Simulation summary

We ran HSE on Hg<sub>2</sub>MnZnS<sub>2</sub>Se<sub>2</sub> (No. 8) (remark: not the ground state) and found that its magnetization M is 0.6 μB per atom.
Measurements on CeOBr (P4/nmm) find a = 4.138, c = 7.487 Å. We ran GGA-PBEsol on CeOBr (P4/nmm) and found that its density is 6.455 g/cm^3, its mean nearest-neighbor separation is 2.618 angstrom, its lattice parameter a is 3.978 angstrom, its c lattice constant is 7.673 angstrom and its average distance from the Ce site to its 4 nearest neighbors is 2.329 angstrom.